Simulation summary

HSEsol gives L12 FePd3 (at 5 GPa) a mean density of states in a window of roughly ±0.2 eV centred on E_F of 0.313 states/eV per atom, a spin polarisation in the vicinity of the Fermi level of -51.52 % and a maximum atom-resolved spin moment of 3.798 μ_B. In experiments on FePd3 (Cu3Au type, Pm-3m) at ambient pressure, the ordered moment is 2.7 μB (for Fe).
BLYP predicts that NaLi2MoF6 (R-3) has a calculated bandgap energy of 1.91 eV.
r2SCAN+SOC predicts that Ba2Zn2Pb (C2/c) has a mean density of states in a window of roughly ±0.2 eV centred on E_F of 0.601 states/eV per atom.
DFT (LDA) gives PuSn3 (Pm-3m) (remark: not the ground state) a total magnetic moment per atom of 1.34 μ_B/atom.
MACE-MPA-0 (machine-learned potential) predicts that Ti6CoPd (Pm-3, No. 200) has a heat of formation of -0.25 eV atom⁻¹.
WC gives SrAu2Se2 (C2/c, No. 15) a m_e* of 0.28 m_e.
r2SCAN+rVV10 predicts that a 2D sheet of ordered GeS1.5Te0.5 (+1.6% biaxial strain in its plane) has an electron work function of 5.51 eV.
r2SCANh predicts that Sn2TiS4Se2 (P3m1) has a calculated lowest direct band-gap energy E_dir of 1.094 eV.